compound & symmetry & method & remark & highest phonon wavenumber at q = 0 (without LO–TO splitting) [cm⁻¹] \\
\hline
cubic perovskite PbCsI$_{3}$ & - & PBE & without LO-TO splitting & 59 \\
Pt$_{2}$SnS$_{6}$ & P$\bar{3}$1m & PBE+D3(BJ) & without LO-TO splitting & 333 \\
WMo2C3 & P-6m2 & SevenNet-l3i5 (machine-learned potential) & without LO-TO splitting & 716 \\
SrSi2 & P6/mmm & PET-OMAD-S (machine-learned potential) & without LO-TO splitting & 417 \\